Formula	Symmetry	Case	Functional	Result
MoSiC2	P3m1, No. 156	(11-20) slab, slab thickness = 9.3 Å	DFT (PBEsol)	DOS near EF (about ±0.2 eV) 0.391 states/eV per atom
BiSbSeTe2	Cm, No. 8	(010) slab, slab thickness = 8.5 Å	LAK	computed band-gap energy 0.6 eV